Simulation summary

* AlMeCl2 adsorbed on bare TiN(100), non-dissociative adsorption, θ = 0.86 nm⁻²: rev-vdW-DF2 shortest bond from adsorbate Al to surface N 1.91 Å
* AlMe2Cl adsorbed on amorphous Si3N4 with 4.3 F and 4.3 NH per nm², coverage 0.86 per nm², intact: r2SCAN+rVV10 (remark: one small patch, and a learned potential made the glass; the surface is metastable, as it has a lower form) shortest bond from adsorbate Al to surface N 2.03 Å, N-H(surf)···Cl hydrogen bond length (shortest, H···Cl) 2.20 Å, largest change in Al-Cl bond length on adsorption 0.069 Å, largest change in Al-C bond length on adsorption 0.025 Å
* AlMe3 adsorbed on α-cristobalite SiO2(101) with 4.9 NH2 per nm², non-dissociative adsorption, θ = 0.61 nm⁻²: r2SCAN+rVV10 (remark: the surface is metastable, as it has a lower form) shortest bond from adsorbate Al to surface N 2.04 Å, largest change in Al-C bond length on adsorption 0.040 Å
* AlMe2Cl adsorbed on GaN(10-10), with one NH2 on each top Ga and one H on each top N, coverage 1.01 per nm², intact: r2SCAN+rVV10 shortest bond from adsorbate Al to surface N 1.97 Å, N-H(surf)···Cl hydrogen bond length (shortest, H···Cl) 2.50 Å, largest change in Al-Cl bond length on adsorption 0.109 Å, largest change in Al-C bond length on adsorption 0.027 Å